First-principles data

Within PBEsol ΔSCF on r²SCAN+rVV10 geometries, a surface O atom (bonded to H and Si, and to Ge of the adsorbate; donating an H bond to O; 0.3 Å below the adsorbate-free surface's top heavy atom) beside intact adsorbed GeH2 on OH-terminated α-cristobalite SiO2(101) bearing 4.9 single Si–OH groups per square nanometer (at a coverage of 0.61/nm²) (remark: its lab check passed, but had no case like this; at best metastable, as a reacted form is lower) is found to have a core-level O 1s binding energy (from the vacuum level of the adsorbate-free surface, calibrated to one measured line) of 539.31 eV and a core-level O 1s binding-energy shift (relative to the substrate's own line) of 1.37 eV.